compound & symmetry & functional & calculated minimum direct band gap [eV] \\
\hline
Cs2SnI6 & Fm-3m & HSE03 & 0.537 \\